Calculations on Y<sub>2</sub>SSe<sub>2</sub> (R-3m) with DD-RSH-CAM yield a calculated smallest direct gap of 3.357 eV.